First-principles data

At the HSE06 (partly with r2SCAN force constants) + T-matrix and Boltzmann transport level, substitutional F on the O site (F_O) in GaInZnO4 in R3m (ordered structure, O site coordinated by 1 Ga and 3 Zn, +1 charge state, electron-phonon scattering neglected, defect concentration 1×10²⁰ cm⁻³) (remark: the same calculation in r2SCAN missed its lab check on dopants that give free carriers; the real, disordered material conducts heat much less well) shows an average mass-only phonon-defect scattering rate at 0.5 THz of 9.9e-06 ns⁻¹, an average mass-only phonon-defect scattering rate at 1 THz of 0.00016 ns⁻¹, an average mass-only phonon-defect scattering rate at 1.5 THz of 0.00078 ns⁻¹, an average mass-only phonon-defect scattering rate at 2 THz of 0.0025 ns⁻¹, an average mass-only phonon-defect scattering rate at 3 THz of 0.015 ns⁻¹ and an average mass-only phonon-defect scattering rate at 4 THz of 0.044 ns⁻¹.
According to HSE06 (partly with r2SCAN force constants) + T-matrix and Boltzmann transport, a substitutional N atom (N_C) in diamond (C) (q = +1, n_def = 1 × 10²⁰ cm⁻³, no scattering by free carriers) (remark: the same calculation in r2SCAN missed its lab check on dopants that give free carriers) has an average mass-only phonon-defect scattering rate at 4 THz of 0.0011 ns⁻¹, an average mass-only phonon-defect scattering rate at 6 THz of 0.0060 ns⁻¹, an average mass-only phonon-defect scattering rate at 8 THz of 0.021 ns⁻¹, an average mass-only phonon-defect scattering rate at 12 THz of 0.14 ns⁻¹, an average mass-only phonon-defect scattering rate at 16 THz of 0.76 ns⁻¹ and an average mass-only phonon-defect scattering rate at 24 THz of 2.7 ns⁻¹.
According to PBEsol (partly with r2SCAN force constants) + T-matrix and Boltzmann transport, substitutional Si on the P site (Si_P) in cubic AlP (q = -1, n_def = 1 × 10²⁰ cm⁻³, no scattering by free carriers) (remark: the same calculation in r2SCAN missed its lab check on dopants that give free carriers; the change in the bonds probably reaches beyond the atoms calculated) has an average mass-only phonon-defect scattering rate at 1 THz of 0.00048 ns⁻¹, an average mass-only phonon-defect scattering rate at 1.5 THz of 0.0027 ns⁻¹, an average mass-only phonon-defect scattering rate at 2 THz of 0.010 ns⁻¹, an average mass-only phonon-defect scattering rate at 3 THz of 0.11 ns⁻¹, an average mass-only phonon-defect scattering rate at 4 THz of 0.44 ns⁻¹ and an average mass-only phonon-defect scattering rate at 6 THz of 0.49 ns⁻¹.
At the HSE06 (partly with r2SCAN force constants) + T-matrix and Boltzmann transport level, substitutional Fe on the In site (Fe_In) in c-In2O3 (S6-symmetric In site, charge +2, 3 unpaired electrons, no free-carrier scattering, 1e20 defects/cm³) (remark: the same calculation in r2SCAN missed its lab check on dopants that give free carriers; leaves out scattering by the defect's spin or reorientation; the change in the bonds probably reaches beyond the atoms calculated) shows an average mass-only phonon-defect scattering rate at 0.5 THz of 0.0038 ns⁻¹, an average mass-only phonon-defect scattering rate at 1 THz of 0.059 ns⁻¹, an average mass-only phonon-defect scattering rate at 1.5 THz of 0.29 ns⁻¹, an average mass-only phonon-defect scattering rate at 2 THz of 0.98 ns⁻¹, an average mass-only phonon-defect scattering rate at 3 THz of 9.6 ns⁻¹ and an average mass-only phonon-defect scattering rate at 4 THz of 22 ns⁻¹.
According to r2SCAN + T-matrix and Boltzmann transport, substitutional vanadium on the Si site in 4H-SiC in P63mc (4H structure, k site of the Si sublattice, defect charge +1, 1e20 defects per cm³, phonon-carrier scattering excluded) (remark: this method missed its lab check on dopants that give free carriers) has an average mass-only phonon-defect scattering rate at 2 THz of 0.050 ns⁻¹, an average mass-only phonon-defect scattering rate at 3 THz of 0.29 ns⁻¹, an average mass-only phonon-defect scattering rate at 4 THz of 1.1 ns⁻¹, an average mass-only phonon-defect scattering rate at 6 THz of 11 ns⁻¹, an average mass-only phonon-defect scattering rate at 8 THz of 77 ns⁻¹ and an average mass-only phonon-defect scattering rate at 12 THz of 37 ns⁻¹.
According to PBEsol (partly with r2SCAN force constants) + T-matrix and Boltzmann transport, Na on Ga's site in zinc-blende GaAs in F-43m (charge -2, no free-carrier scattering, 1e20 defects/cm³) (remark: the same calculation in r2SCAN missed its lab check on dopants that give free carriers; rough, as an atom is too loosely held to be harmonic) has an average mass-only phonon-defect scattering rate at 0.5 THz of 0.0060 ns⁻¹, an average mass-only phonon-defect scattering rate at 1 THz of 0.11 ns⁻¹, an average mass-only phonon-defect scattering rate at 1.5 THz of 0.83 ns⁻¹, an average mass-only phonon-defect scattering rate at 2 THz of 5.0 ns⁻¹, an average mass-only phonon-defect scattering rate at 3 THz of 29 ns⁻¹ and an average mass-only phonon-defect scattering rate at 4 THz of 4.9 ns⁻¹.
At the r2SCAN + T-matrix and Boltzmann transport level, N on O's site in β-Ga2O3 in C2/m (threefold (two tetrahedral Ga neighbors) O site, charge -1, no free-carrier scattering, 1e20 defects/cm³) (remark: this method missed its lab check on dopants that give free carriers; the longest shear waves are probably too slow) shows an average mass-only phonon-defect scattering rate at 1 THz of 6e-05 ns⁻¹.
At the PBEsol (partly with r2SCAN force constants) + T-matrix and Boltzmann transport level, Pt on Al's site in wurtzite AlN in P63mc (neutral, 3 unpaired electrons, 1e20 defects/cm³) (remark: the same calculation in r2SCAN missed its lab check; leaves out scattering by the defect's spin or reorientation) shows an average mass-only phonon-defect scattering rate at 2 THz of 11 ns⁻¹, an average mass-only phonon-defect scattering rate at 3 THz of 270 ns⁻¹, an average mass-only phonon-defect scattering rate at 4 THz of 380 ns⁻¹, an average mass-only phonon-defect scattering rate at 6 THz of 70 ns⁻¹, an average mass-only phonon-defect scattering rate at 8 THz of 65 ns⁻¹ and an average mass-only phonon-defect scattering rate at 12 THz of 73 ns⁻¹.
At the PBEsol (partly with r2SCAN force constants) + T-matrix and Boltzmann transport level, Sn on Al's site in alpha-Al2O3 in R-3c (charge -1, no free-carrier scattering, 1e20 defects/cm³) (remark: the same calculation in r2SCAN missed its lab check on dopants that give free carriers) shows an average mass-only phonon-defect scattering rate at 2 THz of 1.3 ns⁻¹, an average mass-only phonon-defect scattering rate at 3 THz of 12 ns⁻¹, an average mass-only phonon-defect scattering rate at 4 THz of 120 ns⁻¹, an average mass-only phonon-defect scattering rate at 6 THz of 120 ns⁻¹, an average mass-only phonon-defect scattering rate at 8 THz of 72 ns⁻¹ and an average mass-only phonon-defect scattering rate at 12 THz of 39 ns⁻¹.
According to r2SCAN + T-matrix and Boltzmann transport, substitutional K on the Mg site (K_Mg) in rock-salt MgO (q = -1, n_def = 1 × 10²⁰ cm⁻³, no scattering by free carriers) (remark: this method missed its lab check on dopants that give free carriers) has an average mass-only phonon-defect scattering rate at 2 THz of 0.036 ns⁻¹, an average mass-only phonon-defect scattering rate at 3 THz of 0.22 ns⁻¹, an average mass-only phonon-defect scattering rate at 4 THz of 0.88 ns⁻¹, an average mass-only phonon-defect scattering rate at 6 THz of 12 ns⁻¹, an average mass-only phonon-defect scattering rate at 8 THz of 48 ns⁻¹ and an average mass-only phonon-defect scattering rate at 12 THz of 11 ns⁻¹.
At the r2SCAN + T-matrix and Boltzmann transport level, Hf on Ga's site in wurtzite GaN in P63mc (charge +1, no free-carrier scattering, 1e20 defects/cm³) (remark: this method missed its lab check on dopants that give free carriers) shows an average mass-only phonon-defect scattering rate at 1 THz of 0.12 ns⁻¹, an average mass-only phonon-defect scattering rate at 1.5 THz of 0.77 ns⁻¹, an average mass-only phonon-defect scattering rate at 2 THz of 3.4 ns⁻¹, an average mass-only phonon-defect scattering rate at 3 THz of 61 ns⁻¹, an average mass-only phonon-defect scattering rate at 4 THz of 83 ns⁻¹ and an average mass-only phonon-defect scattering rate at 6 THz of 32 ns⁻¹.
At the r2SCAN + T-matrix and Boltzmann transport level, substitutional Sc on the In site (Sc_In) in zinc-blende InAs (with 1 × 10²⁰ cm⁻³ of charge-neutral defects) (remark: this method missed its lab check; the host's gap nearly or wholly closes in this functional) shows an average mass-only phonon-defect scattering rate at 0.5 THz of 0.023 ns⁻¹, an average mass-only phonon-defect scattering rate at 1 THz of 0.51 ns⁻¹, an average mass-only phonon-defect scattering rate at 1.5 THz of 6.1 ns⁻¹ and an average mass-only phonon-defect scattering rate at 2 THz of 27 ns⁻¹.
According to PBEsol (partly with r2SCAN force constants) + T-matrix and Boltzmann transport, substitutional Si on the P site (Si_P) in zinc-blende GaP (q = -1, n_def = 1 × 10²⁰ cm⁻³, no scattering by free carriers) (remark: the same calculation in r2SCAN missed its lab check on dopants that give free carriers) has an average mass-only phonon-defect scattering rate at 0.5 THz of 1.9e-05 ns⁻¹, an average mass-only phonon-defect scattering rate at 1 THz of 0.00033 ns⁻¹, an average mass-only phonon-defect scattering rate at 1.5 THz of 0.0020 ns⁻¹, an average mass-only phonon-defect scattering rate at 2 THz of 0.0095 ns⁻¹ and an average mass-only phonon-defect scattering rate at 3 THz of 0.081 ns⁻¹.
At the r2SCAN + T-matrix and Boltzmann transport level, substitutional Pb on the Si site (Pb_Si) in zinc-blende GeSi (ordered structure, neutral charge state, defect concentration 1×10²⁰ cm⁻³) (remark: this method missed its lab check; the real, disordered material conducts heat much less well) shows an average mass-only phonon-defect scattering rate at 0.5 THz of 0.064 ns⁻¹, an average mass-only phonon-defect scattering rate at 1 THz of 1.5 ns⁻¹, an average mass-only phonon-defect scattering rate at 1.5 THz of 17 ns⁻¹, an average mass-only phonon-defect scattering rate at 2 THz of 220 ns⁻¹, an average mass-only phonon-defect scattering rate at 3 THz of 55 ns⁻¹ and an average mass-only phonon-defect scattering rate at 4 THz of 39 ns⁻¹.
According to r2SCAN + T-matrix and Boltzmann transport, P on B's site in cubic BAs in F-43m (neutral, 1e20 defects/cm³) (remark: this method missed its lab check; rough, as its electronic state depends on the k-points) has an average mass-only phonon-defect scattering rate at 1.5 THz of 0.017 ns⁻¹, an average mass-only phonon-defect scattering rate at 2 THz of 0.057 ns⁻¹, an average mass-only phonon-defect scattering rate at 3 THz of 0.37 ns⁻¹, an average mass-only phonon-defect scattering rate at 4 THz of 2.0 ns⁻¹, an average mass-only phonon-defect scattering rate at 6 THz of 4.2 ns⁻¹ and an average mass-only phonon-defect scattering rate at 8 THz of 1.1 ns⁻¹.
According to r2SCAN + T-matrix and Boltzmann transport, substitutional Se on the P site (Se_P) in zinc-blende InP (q = +1, n_def = 1 × 10²⁰ cm⁻³, no scattering by free carriers) (remark: this method missed its lab check on dopants that give free carriers) has an average mass-only phonon-defect scattering rate at 0.5 THz of 0.0091 ns⁻¹, an average mass-only phonon-defect scattering rate at 1 THz of 0.21 ns⁻¹, an average mass-only phonon-defect scattering rate at 1.5 THz of 2.6 ns⁻¹, an average mass-only phonon-defect scattering rate at 2 THz of 7.0 ns⁻¹ and an average mass-only phonon-defect scattering rate at 3 THz of 3.1 ns⁻¹.
According to HSE06 (partly with r2SCAN force constants) + T-matrix and Boltzmann transport, substitutional La on the B site (La_B) in c-BP (1×10²⁰ cm⁻³ neutral defects, La displaced from the lattice site after relaxation) (remark: the same calculation in r2SCAN missed its lab check; from a small supercell, whose images affect the defect strongly; rough, as an atom is too loosely held to be harmonic; the force constants are rough) has an average mass-only phonon-defect scattering rate at 1.5 THz of 0.73 ns⁻¹, an average mass-only phonon-defect scattering rate at 2 THz of 2.9 ns⁻¹, an average mass-only phonon-defect scattering rate at 3 THz of 35 ns⁻¹, an average mass-only phonon-defect scattering rate at 4 THz of 540 ns⁻¹, an average mass-only phonon-defect scattering rate at 6 THz of 100 ns⁻¹ and an average mass-only phonon-defect scattering rate at 8 THz of 74 ns⁻¹.
At the HSE06 (partly with r2SCAN force constants) + T-matrix and Boltzmann transport level, a substitutional Ge atom (Ge_Si) in diamond cubic Si (with 1 × 10²⁰ cm⁻³ of charge-neutral defects) (remark: the same calculation in r2SCAN missed its lab check) shows an average mass-only phonon-defect scattering rate at 1 THz of 0.071 ns⁻¹, an average mass-only phonon-defect scattering rate at 1.5 THz of 0.43 ns⁻¹, an average mass-only phonon-defect scattering rate at 2 THz of 1.8 ns⁻¹, an average mass-only phonon-defect scattering rate at 3 THz of 35 ns⁻¹, an average mass-only phonon-defect scattering rate at 4 THz of 80 ns⁻¹ and an average mass-only phonon-defect scattering rate at 6 THz of 38 ns⁻¹.
According to PBEsol (partly with r2SCAN force constants) + T-matrix and Boltzmann transport, substitutional Al on the Si site (Al_Si) in beta-Si3N4 (q = -1, n_def = 1 × 10²⁰ cm⁻³, no scattering by free carriers) (remark: the same calculation in r2SCAN missed its lab check on dopants that give free carriers; this method makes the pure crystal's conductivity far too high) has an average mass-only phonon-defect scattering rate at 2 THz of 0.00024 ns⁻¹, an average mass-only phonon-defect scattering rate at 3 THz of 0.0015 ns⁻¹, an average mass-only phonon-defect scattering rate at 4 THz of 0.0037 ns⁻¹, an average mass-only phonon-defect scattering rate at 6 THz of 0.028 ns⁻¹, an average mass-only phonon-defect scattering rate at 8 THz of 0.090 ns⁻¹ and an average mass-only phonon-defect scattering rate at 12 THz of 0.13 ns⁻¹.